Computed values

monoclinic gallia, Cl interstitial migration, path: the lowest for long-range travel along one line, charge +1
functional: r2SCAN meta-GGA
remark: a rival form or path lies close; it may have changed its form; not checked against measurements
diffusion barrier at -2% equibiaxial strain in the (001) plane: 0.218 eV

wurtzite gallium(III) nitride in No. 186, Ta interstitial migration, path: the lowest for long-range travel within one plane, charge +2
functional: r2SCAN meta-GGA
remark: a rival form or path lies close; the supercell may bias an open shell's anisotropy; a doubtful electronic state; it may have changed its form; not checked against measurements
diffusion barrier at -2% equibiaxial strain in the (001) plane: 1.500 eV

HfO2 in Pca21, Ni migration by the interstitial mechanism, path: the lowest for long-range travel along one line, charge +2
functional: r2SCAN meta-GGA
remark: the supercell may bias an open shell's anisotropy; a doubtful electronic state; it may have changed its form; not checked against measurements
diffusion barrier at -2% equibiaxial strain in the (001) plane: 2.301 eV

4H-carborundum, Cr interstitial migration, path: the lowest for long-range travel within one plane, charge 0
functional: r2SCAN meta-GGA
remark: a change of spin could lower the barrier; a rival form or path lies close; the supercell may bias an open shell's anisotropy; a doubtful electronic state; it may have changed its form; not checked against measurements
diffusion barrier at -2% equibiaxial strain in the (001) plane: 2.854 eV
diffusion barrier at +2% equibiaxial strain in the (001) plane: 2.718 eV

Si2N2O in Cmc21, P migration by the interstitial mechanism, path: the lowest for long-range travel along one line, charge -1
functional: r2SCAN meta-GGA
remark: a rival form or path lies close; it may have changed its form; not checked against measurements
diffusion barrier at -2% equibiaxial strain in the (001) plane: 1.350 eV

θ-Al2O3 in C2/m, W migration by the interstitial mechanism, path: the lowest for long-range travel along one line, charge +2
functional: r2SCAN meta-GGA
remark: a rival form or path lies close; the supercell may bias an open shell's anisotropy; it may have changed its form; not checked against measurements
diffusion barrier at -2% equibiaxial strain in the (001) plane: 1.412 eV